- monoclinic hafnia (P2<sub>1</sub>/c, No. 14), interstitial C (C<sub>i</sub>), total magnetization (μB): 1 for q = -3, 0 for q = -4, metastable minimum for q = -4: DD-r²SCAN (remark: one charge is never the lowest (negative U); the same atoms are lower as another defect; the host also self-traps holes; such values missed their lab check) vertical photoluminescence energy for hole capture at charge -4 3.40 eV, Franck-Condon photoionization energy for hole release from charge -3 6.35 eV